First-principles data

We ran r²SCAN on an In atom (bonded to 6 O; 2.80 Å from the defect) at interstitial H (charge -1; as a hydroxyl; nearest metals Ga at 2.7 Å, In at 2.8 Å, In at 2.8 Å, Zn at 2.9 Å and In at 2.9 Å) in InGaZnO4 in the amorphous phase (remark: such values missed their lab check, which had only other elements; a learned potential made the glass; it may ionize in a larger cell; metals trap two of the electrons, and in HSE06 such forms are almost never as stable as charge +1) and found that its C_Q(¹¹⁵In) is 151 MHz and its quadrupolar asymmetry parameter ηQ is 0.65.

When the reaction SnCl4 → SnCl3* + Cl* (opening one of the surface's Si-Si bonds) on Cl-passivated Si(100)-2×1 with each dimer atom bonded to one Cl (1.18 nm² cell) is calculated with HSE06-D3(BJ)//r²SCAN+rVV10 (remark: r2SCAN+rVV10 missed its lab check on barriers; a lower path may exist; its electronic state is in doubt), the activation barrier from the adsorbed state is 2.44 eV and the apparent activation energy relative to the separated reactants is 2.03 eV.

We ran r²SCAN+rVV10 with HSE06 band edges on Hf on the Zn site (HfZn) in zinc blende ZnTe (remark: spin-orbit coupling matters here, and is left out; less sure for a partly filled d or f shell) and found that its (+/2+) charge transition level above the VBM is 1.00 eV, its (+/2+) charge transition level below the CBM is 1.32 eV, its (0/+) charge transition level above the VBM is 1.59 eV and its (0/+) charge transition level below the CBM is 0.74 eV.

When the reaction Ti-O + H2O → Ti-OH + H-O of one molecule with one Ti-O bond in TiSi2O6 glass (at one 1.79 Å bond picked as typical, with the attacked Ti bonded to 4 O, and the leaving O to 1 Si and 1 Ti at an angle of 165° to the bond) is calculated with r²SCAN on r²SCAN+rVV10 geometries (remark: not checked against measurements; a learned potential made the glass; other bonds change too; the search is unsure in glasses with a metal; counted from a lower form of the glass), the reactant complex energy with respect to the isolated molecule and the empty glass is -0.68 eV.